First-principles data

At the r²SCAN+SOC level, AgGaSe2 (Pna21) shows a me* of 0.10 m_0.

According to HISS, a two-dimensional (2D) nanosheet of monoclinic In5GaTeSe5 (Cm, No. 8) (2-layer) has a me* of 0.17 m_0.

According to HSE06, Ag2TlAlS4 (I-4) has a me* of 0.20 m_0.

According to r²SCAN+rVV10, hexagonal CsScS2 (P6_3/mmc, No. 194) has a me* of 0.55 m_0.

According to r2SCAN, monoclinic SrBa2PbTe4 (P2/m, No. 10) has a me* of 0.41 m_0.

At the HSE12s level, triclinic TiV7O16 (P1, No. 1) shows a me* of 1.20 m_0.

According to PBEsol, rhombohedral Cs3K2AuAs2 (R-3m, No. 166) has a me* of 0.21 m_0.

At the r²SCAN+D3(BJ) level, monoclinic YSc2H3I6 (Cm, No. 8) (remark: doubtful) shows a me* of 1.38 m_0.

According to HSE12s, tetragonal Hg2MgZnSe4 (I-4, No. 82) has a me* of 0.12 m_0.

At the rev-vdW-DF2 level, trigonal Be6SeS5 (P31m, No. 157) shows a me* of 0.56 m_0.

At the MS2 level, orthorhombic Cs4H2FBr (Pmmm, No. 47) shows a me* of 0.71 m_0.

According to rVV10, monoclinic CaSb2O4 (C2/m, No. 12) has a me* of 0.82 m_0.

According to PBEsol, orthorhombic BiAsS3 (Pnma, No. 62) has a me* of 0.23 m_0.

According to PBEsol, monoclinic Pb3ZnSTe2Se (Pm, No. 6) has a me* of 0.20 m_0.

According to HISS, a two-dimensional (2D) nanosheet of triclinic GaS2 (P-1, No. 2) (1L nanosheet) (remark: doubtful) has a me* of 0.36 m_0.

At the PBEsol level, rhombohedral ordered Sn2.5Ge0.5N4 (R-3m, No. 166) shows a me* of 0.10 m_0.

At the optPBE-vdW level, monoclinic CoRhAs2P2 (Pc, No. 7) shows a me* of 0.56 m_0.

According to HSE06, cubic NaRaIrH6 (F-43m, No. 216) has a me* of 0.69 m_0.

At the r²SCAN+D3(BJ) level, In2AlGa3Se6 (Cm) shows a me* of 0.28 m_0.

According to HSE06, tetragonal Na2ZnSnS4 (I-42m, No. 121) has a me* of 0.28 m_0.

At the rVV10 level, a sheet of ZrS2 (R-3m) (3 layers) shows a me* of 0.50 m_0.

At the r²SCAN+SOC level, BaSiSe3 (C2/m) shows a me* of 0.73 m_0.

At the r²SCAN+rVV10 level, orthorhombic Li3BrI2 (Imm2, No. 44) shows a me* of 0.37 m_0.

At the HSE06+D3(BJ) level, a two-dimensional (2D) nanosheet of trigonal InGeTe3 (P-31m, No. 162) (4-layer) (remark: doubtful) shows a me* of 0.45 m_0.

At the r²SCAN-L level, cubic CsRbCa2H6 (Fm-3m, No. 225) shows a me* of 0.52 m_0.

At the mBEEF level, chalcopyrite CdSiAs2 (I-42d, No. 122) shows a me* of 0.08 m_0.

According to LAK, tetragonal BeAg2SiTe4 (I-4, No. 82) (remark: doubtful) has a me* of 0.33 m_0.

At the mBEEF level, rhombohedral Cs2SrSe2O8 (R-3m, No. 166) shows a me* of 0.56 m_0.

At the optB88-vdW level, rhombohedral Mg8N4H3F (R-3m, No. 166) shows a me* of 0.41 m_0.

According to MGGAC, orthorhombic CsRbTe3 (Cmc2_1, No. 36) has a me* of 0.44 m_0.

According to r²SCAN+rVV10, triclinic Sr2Pb4O4BrCl3 (P1, No. 1) has a me* of 0.55 m_0.

At the rVV10 level, a two-dimensional (2D) nanosheet of monoclinic Sn2HfF8 (C2/m, No. 12) (2-layer) (remark: doubtful) shows a me* of 3.07 m_0.